Computed values

Ni2PdCoFe4 (No. 107), (100) facet, 9.0 Å thick
functional: GGA-PBEsol
magnetic moment per atom: 1.79 μB per atom

NiC2N2SeS (Cm)
functional: LDA
magnetic moment per atom: 0.25 μB per atom

Ni3Pt5Fe2 (No. 123)
functional: HSE06
magnetic moment per atom: 1.19 μB per atom

YFe4As2 (P42/mnm), (100) surface, 7.1 Å film
functional: HISS
magnetic moment per atom: 1.53 μB per atom

Os2PuSi2 (No. 139)
functional: rMS-RPBEl
magnetic moment per atom: 0.99 μB per atom

TbOCl (P4/nmm), (100) surface, 3.9 Å film
functional: HSE06
magnetic moment per atom: 2.00 μB per atom

MnFe3Co3 (R3m), (11-20) surface, 6.1 Å film
functional: r²SCAN
magnetic moment per atom: 2.60 μB per atom

InRhU (No. 189)
functional: LDA
magnetic moment per atom: 0.57 μB per atom

Tl2MnCl2Br4 (I4/mmm), (101) surface, 11.4 Å film
functional: r2SCAN+rVV10
magnetic moment per atom: 0.33 μB per atom

Co3PdNi (R3m), (11-20) surface, 8.9 Å film
functional: HSE06
remark: doubtful: the run may have ended in a false, metastable or unconverged electronic or spin state
magnetic moment per atom: 1.41 μB per atom

MnFe8 (I4/mmm)
functional: GGA-PBEsol
magnetic moment per atom: 1.95 μB per atom

vanadium(IV) oxide (No. 61)
functional: r²SCAN
magnetic moment per atom: 0.33 μB per atom